First-principles data

| crystal | space group | case | method | remark | result |
|---|---|---|---|---|---|
| ordered Mg0.5Cd0.5S | P-4m2 | - | r2SCAN meta-GGA | - | main Raman peak position 71 cm⁻¹; Raman peak area percent (strongest line) 48; Raman scattering efficiency of the most intense mode 110 ×10⁻⁹ per cm per sr; Raman efficiency (total) 230 ×10⁻⁹ per cm per sr; average electronic permittivity εel 4.53 |
| cesium molybdenyl iodate (CsMoO3(IO3)) | Pna21 | - | r2SCAN meta-GGA | - | largest electro-optic tensor element rij 35.1 pm/V; largest product of the cubed refractive index and the Pockels coefficient 273 pm/V; largest n³r divided by the dielectric constant along the field 14.4 pm/V |
| Sc2SiO7C | P-1 | n-type conduction | r2SCAN+SOC | - | 600 K Seebeck coefficient when doped to 1e+18 carriers per cubic centimeter -768 uV/K; 600 K Seebeck coefficient when doped to 1e+19 carriers per cubic centimeter -570 uV/K; 600 K Seebeck coefficient when doped to 1e+20 carriers per cubic centimeter -371 uV/K; 600 K Seebeck coefficient when doped to 1e+21 carriers per cubic centimeter -170 uV/K |
| La4TiO4Se4 | C2/m | electrons | HSE06+SOC | - | 900 K Seebeck coefficient when doped to 1e+18 carriers per cubic centimeter -658 uV/K; 900 K Seebeck coefficient when doped to 1e+19 carriers per cubic centimeter -462 uV/K; 900 K Seebeck coefficient when doped to 1e+20 carriers per cubic centimeter -262 uV/K; 900 K Seebeck coefficient when doped to 1e+21 carriers per cubic centimeter -42 uV/K |
| Fe2HfSi2 | Pbcm | - | r2SCAN meta-GGA | - | ω_max 498 cm⁻¹; phonon band centre 246 cm⁻¹; first-moment Debye temperature 471 K; max. phononic bandgap width 35 cm⁻¹; ZPVE 45.7 meV atom⁻¹; cV(298 K) 0.316 J/(g K) |
| manganous bromide (MnBr2) | P-3m1 | temperature: 300 K | r2SCAN+U+rVV10 | - | lattice thermal conductivity κL of an individual 100 nm crystallite along the a axis 3.1 W/m-K; b-axis κph within one 100 nm crystallite 3.1 W/m-K; c-axis κph within one 100 nm crystallite 0.50 W/m-K |
| α-Ti2Se | - | - | r2SCAN meta-GGA | - | single-axis rms displacement u_rms (Ti, 298 K) 0.070 angstrom; single-axis rms displacement u_rms (Se, 298 K) 0.065 angstrom |
| Au2PdF8 | P21/c | - | r2SCAN and HSE06 | - | optical permittivity ε_opt 3.01; ionic part of the relative permittivity 1.34; refractive index n 1.73; birefringence δ 0.298; R (below Eg) 0.072; optical polarizability 15.1 Å³ per formula unit |
| Mg2Au | Pnma | - | r2SCAN meta-GGA | without LO-TO splitting | top zone-centre optical mode 292 cm⁻¹ |
| TiGaSbO6 | P42nm | p-type conduction | HSE06+SOC | - | 900 K Seebeck coefficient when doped to 1e+18 carriers per cubic centimeter 690 uV/K; 900 K Seebeck coefficient when doped to 1e+19 carriers per cubic centimeter 492 uV/K; 900 K Seebeck coefficient when doped to 1e+20 carriers per cubic centimeter 297 uV/K; 900 K Seebeck coefficient when doped to 1e+21 carriers per cubic centimeter 126 uV/K |
| Ag2BaO2 | I41/amd | - | r2SCAN meta-GGA | - | ω_max 570 cm⁻¹; highest long-wavelength LO phonon frequency ωLO 570 cm⁻¹; phonon band centre 194 cm⁻¹; first-moment Debye temperature 373 K; max. phononic bandgap width 139 cm⁻¹; ZPVE 36.2 meV atom⁻¹ |
| NiAs-type aluminum monophosphide | - | - | r2SCAN meta-GGA | - | resistivity temperature coefficient α at room temperature 0.40 % per K; electrical resistivity at 77 K 3.3 uOhm cm; ρ_wire (8 nm, 300 K, best of three axes) 48 uOhm cm; current-weighted carrier mean free path ℓ (300 K) 14 nm; Drude relaxation time at room temperature 15 fs; κe (Wiedemann–Franz, 300 K) 21 W/m-K |